Crystal, System, Theory, net atomic charge of germanium in the Hirshfeld scheme [e], Hirshfeld charge per I atom [e], Hirshfeld spin population ρ_spin(Ge), Hirshfeld spin population on each I atom
gaseous GeI2⁺, "doublet, cation of: diiodogermylene", ωB97X-D3(BJ), 0.50, 0.25, 0.45, 0.27